DFT results

According to HSE06 + SOC, an Al0.3125Ga0.6875As0.0625P0.9375/InxAl1−xP (x = 0.125) heterostructure grown on In0.125Al0.875P(110) has a conduction-band offset (second layer minus the first layer) of -0.325 eV, a valence-band offset (first layer minus the second layer) of 0.384 eV, a calculated energy gap of the first layer of 2.15 eV and a calculated energy gap of the second layer of 2.21 eV.

At the HSE06 + SOC level, a Ge/Ge1−xSnx (x = 0.0625) heterostructure grown on Si0.1875Ge0.8125(110) shows a conduction-band offset (second layer minus the first layer) of -0.115 eV, a valence-band offset (first layer minus the second layer) of -0.139 eV, a calculated energy gap of the first layer of 0.662 eV and a calculated energy gap of the second layer of 0.408 eV.